Simulation summary

| Crystal | Space group | Functional | Heat of formation [eV per atom] |
|---|---|---|---|
| PbAl2Te4 | Pccn, No. 56 | DFT-r2SCAN | -0.54 |
| Cs2BaSb | F-43m, No. 216 | DFT-r2SCAN | -0.41 |